{"compound": "dufrénoysite (Pb2As2S5)", "method": "r2SCAN+rVV10", "density [g/cm³]": 5.63, "energy above competing phases [meV/atom]": -11, "cohesive energy [eV/atom]": 3.49, "measured": "density = 5.61 g/cm³ (dufrénoysite, calculated from X-ray cell)"}
{"compound": "monoclinic ReBi7Sb24Se48", "space_group": "#8", "method": "r2SCAN+rVV10", "density [g/cm³]": 6.12, "energy above competing phases [meV/atom]": 57, "cohesive energy [eV/atom]": 3.05, "states at Fermi level [per eV per atom]": 0.00}
{"compound": "orthorhombic hafnium tungsten oxide HfWO4", "space_group": "#65", "method": "r2SCAN", "density [g/cm³]": 9.80, "energy above competing phases [meV/atom]": 193, "cohesive energy [eV/atom]": 7.05, "states at Fermi level [per eV per atom]": 0.25}
{"compound": "alpha-GaPO4", "space_group": "P3121", "method": "r2SCAN", "density [g/cm³]": 3.55, "cohesive energy [eV/atom]": 5.24, "measured": "density = 3.57 g/cm³ (α-quartz homeotype, single crystal, 298 K)"}
{"compound": "orthorhombic TaTl3Se2S2", "space_group": "#42", "method": "r2SCAN", "density [g/cm³]": 6.93, "energy above competing phases [meV/atom]": -1, "cohesive energy [eV/atom]": 3.91}
{"compound": "zircon-type NbBO4", "method": "r2SCAN", "density [g/cm³]": 5.23, "energy above competing phases [meV/atom]": -53, "cohesive energy [eV/atom]": 6.80, "measured": "density = 5.27 g/cm³ (zircon type, X-ray density)"}
{"compound": "cubic Ag3AsSe4", "space_group": "#215", "method": "r2SCAN", "density [g/cm³]": 5.66, "energy above competing phases [meV/atom]": 70, "cohesive energy [eV/atom]": 2.77, "states at Fermi level [per eV per atom]": 0.29}
{"compound": "monoclinic GaTe", "space_group": "#12", "method": "vdW-DF3-opt2", "density [g/cm³]": 5.40, "energy above competing phases [meV/atom]": -57, "measured": "density = 5.44 g/cm³ (monoclinic)"}